Computed values

* NiPt2Cu (Pmmm, orthorhombic): HSE06 hybrid DFT (remark: without LO-TO splitting) highest zone-center phonon 228 cm-1
* GaAl2N3 (I-4m2, tetragonal), (001) in-plane biaxial strain of -2%: GGA-PBEsol (remark: without LO-TO splitting) highest zone-center phonon 795 cm-1
* Ga2Si2O7 (C2/m, monoclinic): r2SCAN meta-GGA (remark: without LO-TO splitting) highest zone-center phonon 1235 cm-1
* ZrHf3CN3 (Amm2, orthorhombic): PET-OMAD-S (machine-learned potential) (remark: without LO-TO splitting) highest zone-center phonon 640 cm-1